Computed values

Crystal & Symmetry & Case & experimental value & Theory & Theoretical band gap [eV] \\
\hline
TiTe3 & P4/mmm & - & - & DFT (LDA) & 0.00 \\
Pb$_{4}$CGe$_{3}$ & P-4m2 & (001)-plane biaxial strain: +3%, cell clamped out of plane & - & HSEsol & 0.00 \\
Sr$_{2}$Ca$_{2}$AsS$_{2}$Cl & Imm2 & - & - & DFT-PBEsol & 0.94 \\
CdSiP$_{2}$ chalcopyrite & - & biaxially strained by +1% in the (100) plane & unstrained CdSiP2 (chalcopyrite, I-42d): band gap 2.2 eV (0 K) & r2SCAN+D3(BJ) & 1.68 \\
Mg$_{5}$S$_{4}$Te & R3m & - & - & DFT-r2SCAN & 1.87 \\
CdZn$_{2}$Se$_{3}$ & P31m & using the CdZn$_{2}$S$_{3}$ cell parameters & - & HSEsol & 2.35 \\
NaCaAs & F-43m & using the NaCaP cell parameters & - & DFT-HSE06 & 2.48 \\
AgIn$_{5}$S$_{8}$ & P-42m & - & AgIn5S8 (Fd-3m): band gap 1.8 eV (300 K) & DFT-HSE06 & 1.75 \\
Na₂Al₂STeSe₂ & C2, #5 & - & - & DD-r2SCANH & 4.45 \\
HfPt$_{5}$Al$_{4}$ & P4/mmm & - & - & HISS & 0.00 \\
rhombohedral KNbO3 & R3m & +2% biaxial strain in the (0001) plane & - & DFT-HSE06 & 3.71 \\
Ga$_{3}$Al$_{2}$N$_{4}$P & Cm & - & - & HISS & 1.99 \\
Ti$_{4}$MoCo$_{3}$ & P4/mmm & - & - & DFT-HSE06 & 0.00 \\
Sn2CSi5 & Cmm2 & - & - & MS0 & 0.00 \\
Be$_{2}$Zn$_{3}$S$_{2}$Se$_{3}$ & R3m & - & - & DFT-r2SCAN & 2.63 \\
MgCd3SeTe2S & Pm & - & - & r2SCAN+rVV10 & 0.80 \\
CuPt$_{2}$NiAl$_{4}$ & Cmmm & - & - & DFT-HSE06 & 0.00 \\
BaPdZn2 & R-3m & +3.6% biaxial strain in the (0001) plane, other dimensions held & - & DFT-HSE06 & 0.00 \\
Al$_{2}$ScZn & F-43m & - & - & DFT-HSE06 & 0.00 \\
Cd$_{2}$Zn$_{2}$S$_{3}$Se & Cmm2 & ε_[010] = +3.6%, uniaxial & - & DFT-HSE06 & 2.19 \\
Pd$_{3}$Zn & Pm-3m & biaxially strained by -1.5% in the (001) plane & - & HSE12 & 0.00 \\
TiCuAl & Immm & using the TiAuAl cell parameters & - & DFT-HSE06 & 0.00 \\
NaZn$_{4}$As$_{3}$ & R-3m & - & - & DFT-r2SCAN & 0.40 \\
LaScNi$_{2}$Sn$_{2}$ & P-3m1 & external pressure of 1 GPa & - & OFR2 & 0.00 \\